DFT results

formula  functional  base-10 logarithm of the contact resistivity in Ω·cm²
In_Si at the a-Ti0.50Si0.50/Si interface (wide sample 9, layer 1, site 1, nearest neighbors: 1 Ti, 4 Si)  a tunnelling model on r2SCAN (VASP, unrelaxed, spin orbit: False)  -9.04